First-principles data

1. Ti-site-substituted SrTiO3 in the perovskite structure (1 Zr per 4 f.u.), (001) layer biaxially strained by -3%, P4 space group: r2SCAN+rVV10 (remark: not checked against measurements; for one orientation of the dopants) maximum oxygen offset with respect to its site in the ideal structure 0.46 Å
2. Sr-site-substituted SrTiO3 in the perovskite structure (4 Ba per 8 f.u.), one quasi-random cell, (001) film clamped to the lattice of SrMoO3, space group Cc: r2SCAN+rVV10 (remark: not checked against measurements; for one orientation of the dopants) maximum oxygen offset with respect to its site in the ideal structure 0.06 Å
3. perovskite-type SrHfO3 in which niobium replaces 1 of the hafnium atoms and nitrogen replaces 1 of the oxygen atoms in 8 formula units, lowest-energy config. found, stress σ = 0, s.g. P1: r2SCAN+rVV10 (remark: not checked against measurements) maximum oxygen offset with respect to its site in the ideal structure 0.45 Å, maximum nitrogen offset with respect to its site in the ideal structure 0.31 Å
4. anatase TiO2 with 1 Ba for Ti and 2 Ta for Ti in 16 formula units, lowest arrangement found, stress-free, space group P1: r2SCAN+rVV10 (remark: not checked against measurements) maximum oxygen offset with respect to its site in the ideal structure 0.90 Å
5. Sr-site-substituted SrTiO3 in the perovskite structure (4 Ca per 8 f.u.), disorder represented by one quasirandom cell (P1), (111) film with both in-plane strains at 0%: r2SCAN+rVV10 (remark: not checked against measurements) maximum oxygen offset with respect to its site in the ideal structure 0.39 Å
6. TiO2:Al,Ta (rutile, 1 Al_Ti + 1 Ta_Ti in 8 f.u.), film orientation: (101), in-plane lattice: clamped to MoO2, space group: P1, configuration: lowest in energy found: r2SCAN+rVV10 (remark: not checked against measurements; for one orientation of the dopants) maximum oxygen offset with respect to its site in the ideal structure 0.11 Å
7. Ti-site-substituted CaTiO3 in the perovskite structure (5 Sn per 8 f.u.), single quasirandom supercell with P1 symmetry at zero stress: r2SCAN+rVV10 (remark: not checked against measurements) maximum oxygen offset with respect to its site in the ideal structure 0.65 Å
8. perovskite-type SrHfO3 in which gallium replaces 1 of the hafnium atoms and fluorine replaces 1 of the oxygen atoms in 8 formula units, lowest-energy config. found, stress σ = 0, s.g. P1: r2SCAN+rVV10 (remark: not checked against measurements) maximum oxygen offset with respect to its site in the ideal structure 0.45 Å, maximum fluorine offset with respect to its site in the ideal structure 0.36 Å
9. perovskite SrTiO3 supercell of 8 formula units with 2 Sr replaced by Gd and another 1 Sr removed, lowest-energy configuration found, zero stress, space group Pmm2: r2SCAN+rVV10 (remark: not checked against measurements) maximum oxygen offset with respect to its site in the ideal structure 0.42 Å
10. TiO2:Ga,Ta (rutile, 2 Ga_Ti + 2 Ta_Ti in 8 f.u.), energetically most favorable arrangement found, stress-free monoclinic cell (Cm): r2SCAN+rVV10 (remark: not checked against measurements) maximum oxygen offset with respect to its site in the ideal structure 0.03 Å
11. SrTiO3/CaTiO3 superlattice (perovskite structure, (111) orientation), 3 cation planes alternating with 1, P1 cell under zero external stress: r2SCAN+rVV10 (remark: not checked against measurements) maximum oxygen offset with respect to its site in the ideal structure 0.32 Å
12. anatase TiO2 co-doped with 2 In and 2 Ta on Ti sites per 8 formula units, lowest-energy configuration found, relaxed to zero stress, space group P-1: r2SCAN+rVV10 (remark: not checked against measurements) maximum oxygen offset with respect to its site in the ideal structure 0.26 Å
13. perovskite-phase CaTiO3 with 2 yttrium substituted for titanium and 1 oxygen vacancy for every 8 formula units, lowest-energy config. found, stress σ = 0, s.g. P1: r2SCAN+rVV10 (remark: not checked against measurements) maximum oxygen offset with respect to its site in the ideal structure 0.94 Å
14. Ti-site-substituted SrTiO3 in the perovskite structure (6 Hf per 8 f.u.), single quasirandom supercell with P21 symmetry at zero stress: r2SCAN+rVV10 (remark: not checked against measurements) maximum oxygen offset with respect to its site in the ideal structure 0.52 Å
15. perovskite BaTiO3 with 2 Y for Ti and 1 O vacancy in 8 formula units, lowest arrangement found, stress-free, space group P1: r2SCAN+rVV10 (remark: not checked against measurements) maximum oxygen offset with respect to its site in the ideal structure 0.37 Å
16. Sr-site-substituted SrHfO3 in the perovskite structure (2 Ca per 8 f.u.), one special quasirandom structure, stress-free, space group P21/m: r2SCAN+rVV10 (remark: not checked against measurements) maximum oxygen offset with respect to its site in the ideal structure 0.55 Å
17. anatase TiO2 co-doped with 1 La and 1 P on Ti sites per 8 formula units, lowest-energy config. found, stress σ = 0, s.g. P1: r2SCAN+rVV10 (remark: not checked against measurements; the anatase cell is probably only metastable; the anatase cell is partly reconstructed) maximum oxygen offset with respect to its site in the ideal structure 1.26 Å
18. Ruddlesden-Popper Sr3Ti2O7 with 1 Zr for Ti in 2 formula units, stress-free, space group C2: r2SCAN+rVV10 (remark: not checked against measurements) maximum oxygen offset with respect to its site in the ideal structure 0.35 Å
19. Ti-site-substituted SrTiO3 in the perovskite structure (1 Zr per 8 f.u.), stress-free, space group R3: r2SCAN+rVV10 (remark: not checked against measurements) maximum oxygen offset with respect to its site in the ideal structure 0.30 Å
20. TiO2:Dy,Ta (rutile, 1 Dy_Ti + 1 Ta_Ti in 8 f.u.), energetically most favorable arrangement found, stress-free monoclinic cell (Cm): r2SCAN+rVV10 (remark: not checked against measurements) maximum oxygen offset with respect to its site in the ideal structure 0.25 Å
21. Sc-doped SrTiO3 perovskite with 1 Sc on Ti sites and 1 interstitial hydrogen per 4 f.u., lowest-energy config. found, stress σ = 0, s.g. P1: r2SCAN+rVV10 (remark: not checked against measurements) maximum oxygen offset with respect to its site in the ideal structure 0.61 Å, mean bond distance around H 0.989 Å, smallest nearest-neighbor distance around H 0.989 Å, ECoN(H) 1
22. perovskite CaTiO3 with 1 Si for Ti in 8 formula units, stress-free, space group P-1: r2SCAN+rVV10 (remark: not checked against measurements) maximum oxygen offset with respect to its site in the ideal structure 0.47 Å
23. perovskite SrTiO3 with 4 Ba for Sr in 8 formula units, one quasi-random cell, (001) film clamped to the lattice of SrVO3, space group P42mc: r2SCAN+rVV10 (remark: not checked against measurements; for one orientation of the dopants) maximum oxygen offset with respect to its site in the ideal structure 0.11 Å
24. anatase TiO2 co-doped with 1 Gd and 1 Ta on Ti sites per 8 formula units, lowest-energy config. found, stress σ = 0, s.g. P1: r2SCAN+rVV10 (remark: not checked against measurements) maximum oxygen offset with respect to its site in the ideal structure 0.61 Å
25. Ruddlesden-Popper Sr3Ti2O7 with Sr-site Ba substitution (x = 2/2 per formula unit), lowest-energy configuration found, relaxed to zero stress, space group I4/mmm: r2SCAN+rVV10 (remark: not checked against measurements) maximum oxygen offset with respect to its site in the ideal structure 0.09 Å
26. Ti-site-substituted SrTiO3 in the perovskite structure (6 Sn per 8 f.u.), single quasirandom supercell with P21 symmetry at zero stress: r2SCAN+rVV10 (remark: not checked against measurements) maximum oxygen offset with respect to its site in the ideal structure 0.48 Å
27. perovskite SrTiO3 with 2 Ga for Ti and 1 O vacancy in 4 formula units, lowest arrangement found, stress-free, space group Amm2: r2SCAN+rVV10 (remark: not checked against measurements) maximum oxygen offset with respect to its site in the ideal structure 0.52 Å
28. Ti-site-substituted SrTiO3 in the perovskite structure (1 Hf per 8 f.u.), stress-free, space group R3: r2SCAN+rVV10 (remark: not checked against measurements) maximum oxygen offset with respect to its site in the ideal structure 0.28 Å
29. anatase TiO2 co-doped with 1 Be and 1 W on Ti sites per 8 formula units, lowest-energy config. found, stress σ = 0, s.g. P1: r2SCAN+rVV10 (remark: not checked against measurements) maximum oxygen offset with respect to its site in the ideal structure 0.23 Å
30. perovskite-type CaTiO3 in which lanthanum replaces 1 of the calcium atoms and nitrogen replaces 1 of the oxygen atoms in 8 formula units, lowest-energy config. found, stress σ = 0, s.g. P1: r2SCAN+rVV10 (remark: not checked against measurements) maximum oxygen offset with respect to its site in the ideal structure 0.46 Å, maximum nitrogen offset with respect to its site in the ideal structure 0.38 Å
31. anatase TiO2 with 1 In for Ti and 1 V for Ti in 8 formula units, lowest arrangement found, stress-free, space group Cmm2: r2SCAN+rVV10 (remark: not checked against measurements) maximum oxygen offset with respect to its site in the ideal structure 0.48 Å
32. Ruddlesden-Popper Sr3Ti2O7 with Ti-site Hf substitution (x = 1/2 per formula unit), unstressed C2 phase: r2SCAN+rVV10 (remark: not checked against measurements) maximum oxygen offset with respect to its site in the ideal structure 0.31 Å